When the mean line of the regular Ga atoms inside the Al0.25Ga0.75N in a stack of Al2O3 on (0001)-oriented Al0.25Ga0.75N is calculated with PBEsol on HSE06 geometries (remark: one small model of the interface; the glass has partly ordered), the std. dev. over atoms of the initial-state Ga 2p BE shift is 0.05 eV. When an O atom (bonded to 1 Ga and 3 Zn at 1.89 to 2.04 Å) in InGaZnO4 (amorphous, quench rate = 270 K/ps) (defect-free, quenched sample 4) is calculated with HSE06 on r2SCAN geometries (remark: such values missed their lab check; a learned potential made the glass), the electric quadrupole coupling constant C_Q of the O-17 nucleus is -2.14 MHz. We ran r2SCAN on HSE06 geometries on Mg at the Zr position in baddeleyite (ZrO2) (charge -1, spin 1/2, about C1 symmetry, nucleus: O with 2 Zr at 1.97 to 2.09 Å and 1 Mg at 2.02 Å, 2.81 Å from the atom with the most spin) (remark: this charge is never the stable one) and found that its ¹⁷O quadrupolar coupling constant CQ is 0.94 MHz and its Voronoi spin population of the atom is 0.025 electrons. When the gas-phase reaction SeH(OiPr) → SeH + OiPr is calculated with a collision-limit estimate on r2SCAN-D4//PBE0-D3(BJ) (remark: not checked against measurements), the log10(k∞,max/s⁻¹) at 200 °C is -4.7, the log10(k∞,max/s⁻¹) at 300 °C is -0.8 and the log10(k∞,max/s⁻¹) at 400 °C is 2.0. When gaseous SiFCl2⁺ (singlet, cation of: dichlorofluorosilyl radical) is calculated with ωB97X-D3(BJ), the zero-point energy is 0.196 eV. We ran unimolecular rate theory on ωB97M-V//PBE0-D3(BJ) on gaseous CHCCHCCHCHO (10 Pa in 100 Pa of N2) (remark: this method missed its lab check on main-group rates; faster routes may be missing) and found that its log10 of the upper limit to the total single-step unimolecular decomposition rate in s⁻¹ at 100 °C is -22.3, its log10 of the upper limit to the total single-step unimolecular decomposition rate in s⁻¹ at 200 °C is -13.5, its log10 of the upper limit to the total single-step unimolecular decomposition rate in s⁻¹ at 300 °C is -7.8, its log10 of the upper limit to the total single-step unimolecular decomposition rate in s⁻¹ at 400 °C is -3.9 and its lower-limit temperature for total one-step unimolecular decomposition at 0.01 s⁻¹ is 460 °C. We ran HSE06 on r2SCAN geometries on a Ga atom (bonded to 4 O; 3.41 Å from the defect) at an O vacancy (charge 0; the missing O was bonded to 1 In and 3 Zn; nearest metals Zn at 1.5 Å, Zn at 1.7 Å, Zn at 1.8 Å, In at 2.3 Å and Zn at 3.3 Å) in a-In–Ga–Zn–O with cation ratio In:Ga:Zn = 1:1:4 (remark: such values missed their lab check; a learned potential made the glass) and found that its ⁷¹Ga NMR quadrupolar coupling parameter C_Q is -14.5 MHz. We ran r2SCAN-D4//ωB97X-D3(BJ) on the gas-phase dissociative ionization e⁻ + TaF4(OiPr) → TaF3(OiPr)⁺ + F + 2 e⁻ (remark: not checked against measurements) and found that its thermochemical reaction threshold ΔE(0 K) is 12.46 eV. We ran HISS on V_O near the interfaces of SiO2 on polar-terminated GaN (6.1 Å into the amorphous SiO2 from interface 1, the Ga face, (0001), of GaN against SiO2, total charge 0, reaction: Si-Si + H2O → Si-OH + H-Si) (remark: one path at one site in one model; may include a change elsewhere in the stack; not checked against measurements) and found that its forward energy barrier is 0.93 eV, its reverse energy barrier is 3.77 eV and its total-energy change from initial to final state is -2.85 eV. When the reaction Ti(HN(CH3)2)(N(CH3)2)2(NH2)(Cp)* → Ti(N(CH3)2)2(NH2)(Cp)* + HN(CH3)2* on N/Ti-terminated TiN(100) is calculated with rev-vdW-DF2 (remark: this method missed its lab check), the forward barrier Ea,fwd, referenced to the adsorbed reactant is 0.03 eV. When Cr on Si's site in beta-Si3N4 (P63/m) (charge -1, spin 3/2, about Cs symmetry, nucleus: Si with 4 N at 1.70 to 1.75 Å, 3.13 Å from the atom with the most spin, mean of 2 alike) is calculated with DD-PBE0 on HSE06 geometries, the Voronoi spin population of the atom is 0.008 electrons. When perovskite (SrTiO3)_4 containing 1 Ti-site Ga and 1 O-site F (lowest arrangement found, stress-free, space group Pm, pseudocubic axes a ≤ b ≤ c, single domain at 0 K and fixed strain) is calculated with r2SCAN+rVV10 with PBEsol's Born charges and ε∞ (remark: this method missed its lab check; the cell is polar, so this may be a frozen ferroelectric's response; omits the quantum motion that keeps real SrTiO3 non-polar), the isotropic average of the static dielectric tensor is 75.7, the static dielectric constant along a is 81.4, the static κ along the b axis is 71.4 and the c-axis static dielectric constant is 74.4. We ran PBE0-D3(BJ) on r2SCAN+rVV10 geometries on one H2O molecule in amorphous SiO2 with one OH group to six Si (modelled as Si36O75H6) (remark: not checked against measurements; the glass is a bond-switching model) and found that its solution energy at the most stable site (relative to the free gas, negative if bound, median of 5 cells) is -0.69 eV. When F on O's site in tetragonal PbTiO3 (P4mm) (on the 1b site with 1 Ti neighbours at a mean 1.76 Å) is calculated with HSE06, the nearest-neighbour distance dNN of F (neighbour: Ti), charge +1 is 1.89 Å, the off-centre displacement of the F atom at charge +1 is 0.19 Å, the nearest-neighbour distance dNN of F (neighbour: Ti), charge 0 is 2.02 Å and the off-centre displacement of the F atom at charge 0 is 0.04 Å. We ran r2SCAN on diffusion of the Al vacancy along the coincidence interface of Al3Sc(111) with Ti(0001) (matched at 1:4 surface cells, rotated by 0°, Ti strained by -1.6% and -1.6%) (remark: this method missed its lab check; an idealized interface) and found that its segregation energy relative to the same defect in bulk Al3Sc (negative = favourable) is 0.27 eV. We ran r2SCAN+rVV10 on one Cd atom on suspended graphene with a tetravacancy of one C and its three nearest neighbours, mono-H-terminated at all 6 rim atoms (where it lands) (remark: this method missed its lab check) and found that its distance from the sheet's mid-plane is 3.27 Å. When the band of the rock of CH3 bonded to Al (the 2nd highest in wavenumber of 3 such; 2 modes per cell) at the reacting site after the step Si-H* + AlMe3 → Si-AlMe2* + CH4 on H-saturated Si(100)-2×1 (two H per dimer, one on each Si) (1.2 nm² cell) is calculated with r2SCAN+rVV10 (remark: the product may have lower forms), the ω_harm (intensity-weighted mean) is 639 cm^-1 and the harmonic vibrational frequency upon H-to-D isotopic substitution is 503 cm^-1. When the elementary step CH2CNCH2* + * → CH2NC* + CH2* on Si-terminated CoSi2(111) is calculated with optB88-vdW//rev-vdW-DF2 (remark: the same calculation in rev-vdW-DF2 missed its lab check), the forward barrier Ea,fwd, referenced to the adsorbed reactant is 0.63 eV. We ran r2SCAN + Boltzmann transport with a constant mean free path on Y2Ni2Sn (#71) (r2SCAN structure, axes a < b < c) (remark: not checked against measurements) and found that its orbital magnetoresistance with the field perpendicular to the current (three-axis average, field × mean free path = 100 T nm) is 1.6 %, its orbital magnetoresistance with the field perpendicular to the current (three-axis average, field × mean free path = 1000 T nm) is 47 %, its longitudinal orbital magnetoresistance Δρ/ρ at Bℓ = 100 T nm, averaged over three axes is 0.65 % and its longitudinal orbital magnetoresistance Δρ/ρ at Bℓ = 1000 T nm, averaged over three axes is 14 %. We ran ωB97M-V/SMD//B3LYP-D4 on the aqueous oxidation of the Si-H bond of SiH(SiH3)2-H (a cluster model of silicon) by Br2 (3 further explicit waters, etchant at 1 mol/L, one-step oxidation) (remark: this method missed its lab check; the change with temperature is unreliable; rough, as its top isn't a saddle) and found that its overall free-energy barrier ΔG‡ (80 °C, largest climb from the reactants or any earlier minimum) is 52.1 kJ mol⁻¹ and its log₁₀(k_TST/s⁻¹) per bond (80 °C, [etchant] = 1 M) is 5.2. When an O atom (bonded to 2 In and 1 Ga at 1.82 to 2.17 Å) in a-In–Ga–Zn–O with cation ratio In:Ga:Zn = 2:1:1 (defect-free, quenched sample 7) is calculated with r2SCAN with semicore states (remark: such values missed their lab check; a learned potential made the glass), the electric quadrupole coupling constant C_Q of the O-17 nucleus is 4.86 MHz. When ZrO2 (polar orthorhombic Pca2₁) doped with La on 6.25% of the cation sublattice and charge-balanced by vacancies on 1.56% of O sites ((001) film at -1% biaxial strain, one quasi-random Zr30La2O63 cell, single domain, axis 1 the long one and 3 along the polarization as counted from fluorite) is calculated with r2SCAN (remark: not checked against measurements), the elastic tensor component C44 is 82 GPa, the elastic tensor component C55 is 77 GPa and the elastic tensor component C66 is 112 GPa. We ran CCSD(T)//PBE0-D3(BJ) on the gas-phase reaction Ga(iPr)3 + NH3 → Ga(iPr)2(NH2) + C3H8 (remark: not checked against measurements) and found that its heat of reaction at 298 K (ΔH, negative if exothermic) is -75.8 kJ mol⁻¹. We ran r2SCAN+rVV10 on a polar o-phase (Pca21) Hf0.5Zr0.5O2 (011) film with 8 layers of metal ions and vacuum on both sides (polar axis c, Hf and Zr in alternate planes, with 1 × (O replaced by 2 Cl) on each face per 37 Å² cell, faces named by its polarization as cut) (remark: not checked against measurements) and found that its relative energy of the parent bulk polymorph, referenced to bulk monoclinic P21/c is 38.7 meV per cation.